crystal & space group & case & functional & remark & result \\
\hline
gas-phase ion-pair formation e⁻ + InCl2(iPr-amd) → InCl(iPr-amd)⁺ + Cl⁻ + e⁻ & - & iPr-amd: N,N'-diisopropylacetamidinato & r2SCAN-D4//ωB97X-D3(BJ) & not checked against measurements & 0 K thermochemical limit for the reaction 6.74 eV \\
amorphous ternary oxide containing gallium and zinc in a mole ratio of 2 to 1 & - & Zn atom (bonded to 4 O; 3.99 Å from the defect) at interstitial H (charge -1; as H on metal; nearest metals Zn at 1.7 Å, Ga at 1.7 Å, Ga at 3.2 Å, Ga at 3.3 Å and Ga at 3.4 Å) & LAK on r2SCAN geometries & such values missed their lab check; a learned potential made the glass; usually not the lowest form at this charge; includes a lasting rearrangement of the glass & ⁶⁷Zn quadrupolar coupling constant C_Q 21.1 MHz \\
N in place of one Ta atom 0.9 Å below the N-terminated ε-TaN(10-11) surface & - & N displaced from the lattice site after relaxation & rev-vdW-DF2 & metastable, as a structure with a displaced host atom lies over 1 eV lower & N–Ta nearest-neighbour distance 2.06 Å \\
a-La₂Si₂O₇ & - & one H2O molecule, transition-state structure in one cell's limiting constriction, whose centre lies 1.57 Å from the nearest atom of the undistorted network, shortest contact 1.39 Å from guest H to host O & r2SCAN+rVV10 & a learned potential made the glass; bonds of the glass change; for the intact gas, which may also react with the glass; what the saddle joins is unconfirmed; the barrier is only a lower bound for its path; a lower path may be missing & net charge of the molecule from Bader analysis -0.06 e; longest intramolecular bond length 1.046 Å; maximum atomic displacement of the glass 1.90 Å; strain energy E_strain of the host glass 1.98 eV; residual strain energy after gas removal 0.70 eV \\
ZrSiO4 & I41/amd & vacancy of Zr, net spin 0 μB at charge -2 and 1 μB at charge -3 & DD-r2SCAN & a lower electronic state was found; one charge is never the lowest (negative U); one vibration describes it poorly; such values missed their lab check & Huang–Rhys factor in charge state -2, starting from the geometry of charge state -3 30; effective phonon energy at charge -2, -2/-3 configuration coordinate 101 meV; Huang–Rhys factor in charge state -3, starting from the geometry of charge state -2 140; effective phonon energy at charge -3, -2/-3 configuration coordinate 35 meV \\
aminated m-HfO₂(001) with 3.8 bridging NH₂/nm² and 3.8 bridging OH/nm² & - & C atom (in C7H5CoO2; bonded to O and Co, and to N of the surface) of reacted CoCp(CO)2 (turned into C7H7CoNO2 (with NH2 from the slab, on Hf)), adsorbate coverage of 0.95 per nm² & r2SCAN ΔSCF on r2SCAN+rVV10 geometries & not checked against measurements; the surface is metastable, as it has a lower form; other products may be lower; less sure, as electrons probably drifted into a level that the hole pulls down & core-level C 1s binding-energy shift (relative to C bonded to O and Co in gaseous CoCp(CO)2) -1.31 eV; final-state (screening) part of the C 1s shift (relative to C bonded to O and Co in gaseous CoCp(CO)2) -1.50 eV \\
4H-SiC & - & Cᵢ–Ti_Si pair, 4H polytype, charge +1, spin 1/2, on the quasi-cubic site of Si, about Cs symmetry, nucleus: Si with 4 C at 1.78 to 1.86 Å, 2.79 Å from the atom with the most spin & hybrid DFT (HSE06) & this charge is never the stable one; the isotropic part lacks core polarization & ²⁹Si isotropic hf coupling (A_xx + A_yy + A_zz)/3 -55.9 MHz; b(²⁹Si) (A∥ = a + 2b) -11.5 MHz \\
adsorbate-free Ru(0001) & - & band of the rock of CH3 bonded to Ga (the lower in wavenumber of 2 such; 3 modes per cell) at the reacting site after the step GaMe3 → GaMe2* + Me*, simulation cell of 1.0 nm² & rev-vdW-DF2 & not checked against measurements; the product may have lower forms & IR band intensity per simulation cell (electric field along the surface normal) 0.4 km/mol \\
In-Ga-Zn oxide (amorphous, 1:4:1 metal atomic ratio) & - & O atom (of those within 4 Å) whose 1s level changes most at interstitial H (charge -1) & r2SCAN ΔSCF & not checked against measurements; a learned potential made the glass; without the cell's charged background, about 0.2 eV higher per unit of positive charge; some sites include a lasting rearrangement of the glass; most sites probably have a lower form & average O 1s chemical shift from the mean oxygen binding energy in the defect-free film (32 sites) -0.41 eV; O 1s chemical shift with respect to the average O 1s binding energy in the defect-free film, lowest of 32 sites -1.10 eV; O 1s BE shift vs. the defect-free film's O mean (highest of 32 sites) 0.44 eV; mean O 1s binding-energy shift of the 6 sites coordinated by 2 Ga and 1 Zn, referenced to the mean for O in the defect-free film -0.54 eV; ΔE_B(O 1s) relative to the O average in the defect-free film (mean of the 4 sites coordinated to 3 Ga) -0.04 eV; mean O 1s binding-energy shift of the 3 sites coordinated by 2 In and 1 Ga, referenced to the mean for O in the defect-free film -0.48 eV \\
amorphous Ga-Zn oxide (Ga:Zn = 1:1) & - & O atom (bonded to 2 Ga and 1 Zn; 3.60 Å from the defect) at an O vacancy with one H 2.2 Å away (charge -1; as H on metal; the missing O was bonded to 2 Ga and 2 Zn; the metals nearest to the vacant site are Ga at 1.4 Å, Ga at 1.6 Å, Zn at 2.1 Å, Zn at 2.6 Å and Zn at 2.7 Å) & DFT (r2SCAN) & not checked against measurements; a learned potential made the glass; metals trap two of the electrons; without the cell's charged background, about 0.2 eV higher per unit of positive charge; with the core hole its sign may differ & initial-state oxygen 1s core-electron binding energy minus its mean value in the film without defects -0.28 eV; O 1s binding energy shift without final-state effects, relative to the same atom in the absence of the defect 0.22 eV \\
bare WC(0001), ending in W & - & ordered monolayer of the phosphonic acid C8H19O3P (R-PO(OH)2 → RPO3H* + ½ H2, R = octyl), 3.42 molecules/nm², 1 per cell & BEEF-vdW on rev-vdW-DF2 geometries & this kind of calculation missed its lab check; such changes were mostly too negative & ΔWF upon coating -2.44 eV \\
α-Ga₂O₃ & - & Re_Ga defect & r2SCAN with HSE06 band edges & such peaks were too low in GaN & emission maximum assuming radiative electron capture by a center of charge +2 1.46 eV \\
cubic OsAl intermetallic & No. 221 & Co_Al defect & optB86b-vdW on r2SCAN geometries & - & local magnetic moment on Co 0.66 Bohr magnetons \\
the fourth transition state in the aqueous cleavage of the Si-N bond of Si(OSiH3)(NH2)2-NHSiH3 (a cluster model of silicon oxynitride) by H2F3⁻ & - & 3 further explicit waters, etchant at 1 mol/L, associative path; at this point: H transfer & ωB97M-V/SMD//B3LYP-D4 & - & Wiberg bond index (WBI) for the Si-N bond to the departing group 0.53; IAO partial charge of the central Si 1.84 e; charge of the departing N atom in the intrinsic atomic orbital basis -1.02 e \\
gas-phase dissociative electron attachment e⁻ + Mo(CO)(PH₃) → Mo(PH₃)⁻ (as loosely held pieces) + CO & - & - & PBE0-D3(BJ)//ωB97X-D3(BJ) & not checked against measurements; a ground state's spin is unsure; the neutral has a lower form & 0 K thermochemical limit for the reaction 1.19 eV \\
interstitial O at the Σ3 (111)[1-10] symmetric tilt grain boundary in CsCl-type IrAl & - & most stable interstitial site that displaces no host atom, one solute atom per 0.62 nm² & DFT (r2SCAN) & not checked against measurements & segregation energy from the IrAl lattice interior, interstitial reference site (negative = stable segregation) -2.35 eV \\
oxygen vacancy near the interface of (0001)-oriented GaN with Al₂SiO₅ & - & 4.8 Å deep in a-Al₂SiO₅ on N-face GaN (0001̄), interface 2, 3 Al neighbours & hybrid DFT (HSE06) & one site in one model; a metastable level; not converged with the cell's size; this method missed its lab check; includes rebonding & Franck–Condon (vertical) charge transition level, 0 → +1, above the GaN valence band edge 0.73 eV; structural relaxation energy after vertical charging, q = 0 to q = +1 2.25 eV; ΔQ = (Σ m_i ΔR_i²)^½ between charge states +1 and 0 14.8 amu^½ Å \\
Dy2O3 & Ia-3 & Ce on Dy's site, on the 8a site with 6 O neighbours at a mean 2.28 Å & hybrid DFT (HSE06) & - & shortest Ce–O separation, defect charge +1 2.24 Å; off-center distance of the Ce dopant, charge state +1 0.00 Å; shortest Ce–O separation, defect charge 0 2.36 Å; off-center distance of the Ce dopant, charge state 0 0.00 Å; shortest Ce–O separation, defect charge -1 2.36 Å; off-center distance of the Ce dopant, charge state -1 0.13 Å \\
trigonal Nb₂N (niobium nitride) & No. 162 & K_Nb defect, element-rich limits at μ_i = μ_i(pure element) or where a vacancy formation energy reaches zero, other compounds neglected & RPBE on r2SCAN geometries & not checked against measurements & heat of solution of bulk potassium at the Nb-rich limit 5.44 eV; heat of solution of bulk potassium at the N-rich limit 4.22 eV \\
rutile GeO₂ & No. 136 & Si_O defect, optimal growth conditions for doping, Si at -3.61 eV and O at -2.73 eV on a chemical-potential scale where the pure elements are 0 & r2SCAN with HSE06 band edges & an unsure finite-size correction; not checked against measurements & E_f(q = +6, E_F = E_VBM) -5.49 eV; E_f(q = +5, E_F = E_VBM) -3.91 eV; E_f(q = +4, E_F = E_VBM) -2.77 eV; energy of defect formation with the Fermi level at the gap centre 4.74 eV \\
amorphous In-Ga oxide (In:Ga = 1:2) & - & O atom (bonded to 3 Ga; 3.86 Å from the defect) at an O vacancy (charge +2; the missing O was bonded to 1 In and 2 Ga; nearest metals Ga at 2.4 Å, In at 2.5 Å, Ga at 2.5 Å, In at 3.1 Å and Ga at 3.6 Å) & DFT (r2SCAN) & not checked against measurements; a learned potential made the glass; includes a lasting rearrangement of the glass; without the cell's charged background, about 0.2 eV higher per unit of positive charge; with the core hole its sign may differ & initial-state oxygen 1s core-electron binding energy minus its mean value in the film without defects 0.29 eV; O 1s binding energy shift without final-state effects, relative to the same atom in the absence of the defect 0.09 eV \\
one F atom on free-standing graphene with one O_4V_2 centre (a divacancy whose 4 rim atoms are O) & - & - & RPBE-D3(0) on r2SCAN+rVV10 geometries & r2SCAN+rVV10 missed the one such barrier measured; partly strain, at r2SCAN+rVV10's lattice constant & ΔE from the free atom to the saddle point for through-sheet diffusion 1.37 eV; transition-state energy for crossing the sheet vs. ½ F₂ 2.35 eV; E_TS for crossing the sheet vs an adatom on the pristine sheet 2.91 eV \\
the aqueous cleavage of the Ti-O bond of Ti(OH)F2-OTi(OH)3 (a cluster model of TiO2) by F⁻ & - & 3 further explicit waters, etchant at 1 mol/L, a path on which the metal first binds the new group & PBE0-D3(BJ)/SMD//B3LYP-D4 & this method missed its lab check; includes the metal's uptake of water; the metal may hold too few waters; forms with a further bridge, which can be much lower, were left out & relative Gibbs energy of the pre-reactive complex (25 °C, separated reactants as zero) -16.2 kJ/mol; relative Gibbs energy of TS1 (Ti-F bond forming and H transfer, 25 °C, separated reactants taken as zero) 12.9 kJ/mol; relative Gibbs energy of intermediate 1 (bond intact, new group other than H2O on the metal center, 25 °C, separated reactants = 0) -35.1 kJ/mol; free energy of the hydrogen-transfer transition state TS2 with respect to the isolated reactants at 25 °C -5.4 kJ/mol; ΔG(IM2) relative to isolated reactants (bond unbroken, new metal-bound group other than H₂O, T = 25 °C) -21.7 kJ/mol; Gibbs free energy of the product complex relative to the separated reactants at 25 °C -4.9 kJ/mol \\
hexagonal Al₃Ir intermetallic & No. 194 & freestanding 0.64 nm thick membrane with (112̄0) surface orientation, made, conduction along [0001] at 300 K, 3 atomic planes thick & RPBE on rescaled r2SCAN geometries & not checked against measurements & Sharvin conductance per width G_Sh/W at a Fermi-level offset of -0.2 eV 3.88 G₀/nm; Sharvin conductance per width G_Sh/W at a Fermi-level offset of -0.1 eV 3.48 G₀/nm; Sharvin conductance per width G_Sh/W at a Fermi-level offset of +0.1 eV 3.50 G₀/nm; Sharvin conductance per width G_Sh/W at a Fermi-level offset of +0.2 eV 3.15 G₀/nm \\
intermediate in the aqueous cleavage of the Ge-O bond of Ge(OH)3-OSiH3 (a cluster model of SiGe's oxide) by H3PO4 & - & no further explicit waters, etchant at 1 mol/L, associative path; at this point: adduct & B3LYP-D4/C-PCM & - & Ge-O bond distance (bond to the leaving group) 2.150 Å \\
polar o-HfO₂ co-doped on the cation sublattice with Y (6.25%) and Mo (3.12%) & - & zero pressure, one Hf₂₉Y₂MoO₆₄ SQS & DFT (r2SCAN) & not checked against measurements & lattice constant a 5.263 Å; lattice constant b 5.047 Å; unit-cell edge c 5.075 Å \\
the reaction CHC* → CH* + C* on Al/Co-terminated CoAl(110) & - & - & rev-vdW-DF2 & not checked against measurements & energy change of the surface reaction, each species adsorbed on its own -0.08 eV \\
O dangling bond with three Hf back bonds close to the interface of amorphous HfO₂ on monolayer WS₂ & - & 1.8 Å into the amorphous HfO2 from interface 1, total charge 0, reaction: O-H → bare O + H on a nearby anion & HISS & one path at one site in one model; not checked against measurements & activation barrier in the forward direction 0.72 eV; barrier height for the reverse reaction 1.21 eV; energy of reaction (final minus initial state) -0.49 eV \\
Si3N4 on the polar faces of GaN & - & N atom (bonded to 3 Si at 1.71 to 1.77 Å; 3.6 Å from the defect's centre; 5.3 Å into the amorphous Si3N4 from the interface at the N face (000-1) of GaN) at an N vacancy (charge +1; 3.7 Å into the amorphous Si3N4 from the interface at the Ga face (0001) of GaN) in a stack & PBEsol ΔSCF on HSE06 geometries & atoms' shifts narrowly missed their lab check; one small model of the interface; includes a wider rearrangement of the stack; a lower structure may be missing & N 1s core-level shift (CLS) referenced to the same atom in the defect-free cell 0.06 eV; contribution of initial-state effects to the nitrogen 1s XPS shift compared with the same atom without the defect 0.01 eV; ΔE_B^final(N 1s), screening term only, vs. the same atom without the defect 0.05 eV \\
parallel-plate capacitor of wurtzite-type Al₀.₆₇Sc₀.₃₃N(0001) with both Mo(110) plates grounded & - & 8 cation planes thick, ordered alloy with zigzag chains of the rarer cation, bcc Mo strained to fit the film, single domain, with Si in place of all the outermost cations at its top interface, polarized toward the top interface, planes counted from the interface that the polarization points away from & r2SCAN+rVV10 & not checked against measurements & out-of-plane polar cation–anion displacement in cation layer 1 0.56 Å; out-of-plane polar cation–anion displacement in cation layer 2 0.53 Å; out-of-plane polar cation–anion displacement in cation layer 3 0.53 Å; out-of-plane polar cation–anion displacement in cation layer 4 0.54 Å; out-of-plane polar cation–anion displacement in cation layer 5 0.53 Å; out-of-plane polar cation–anion displacement in cation layer 6 0.53 Å \\
monoclinic ZrO₂ & - & Si_Zr–Ga_Zr pair, charge 0, spin 1/2, about C1 symmetry, nucleus: Zr with 7 O at 2.06 to 2.22 Å, 2.22 Å from the atom with the most spin & hybrid DFT (HSE06) & a lower, rearranged state exists; the isotropic part is numerically unsure by about 3 MHz; the isotropic part lacks core polarization & ⁹¹Zr hyperfine interaction tensor eigenvalue closest to zero 10.3 MHz; A(⁹¹Zr) principal value (middle in magnitude) 10.9 MHz; largest-magnitude principal value of the ⁹¹Zr hyperfine tensor 12.8 MHz \\
oxygen vacancy near the a-HfO₂/a-Al₂O₃ interface & - & distance to interface 1 = 0.1 Å, in a-Al₂O₃, nearest neighbors 1 × Al, 2 × Hf & TASK & one site in one model; a metastable level in HSE06; a nearby site is lower; a lower state of another sort isn't counted; the same calculation in HSE06 missed its lab check & +1/0 CTL referenced to the VBM of amorphous HfO₂ 3.34 eV \\